Calculated properties

| Formula | System | Method | Remark | Result |
|---|---|---|---|---|
| rock salt MgO | N_{O} defect, μ_tot(q = +1) = 2 μB, μ_tot(q = 0) = 1 μB | hybrid DFT (HSE06) | the carrier changes its orbital on the way; such barriers missed their lab check, and real ones can be far lower | Eb,p (classical, CC diagram, q = 0 before capture) 0.00 eV; Marcus barrier for hole capture in charge state 0 0.00 eV |
| diamond-cubic Ge | In_{Ge}-Ga_{Ge} associate, μ_tot(q = -1) = 1 μB, μ_tot(q = -2) = 0 μB | hybrid DFT (HSE06) | the pair isn't bound at some charges; such values missed their lab check | accepting-mode phonon energy ħΩ for charge state -1, along the -1/-2 configuration coordinate 15 meV; relaxation energy in charge state -2, from the equilibrium geometry of charge state -1 0.16 eV; Huang–Rhys S of the final charge state -2 after a vertical transition at the geometry of charge state -1 9.2; accepting-mode phonon energy ħΩ for charge state -2, along the -1/-2 configuration coordinate 18 meV; free-to-bound emission linewidth at 0 K (electron capture in charge state -1) 0.13 eV |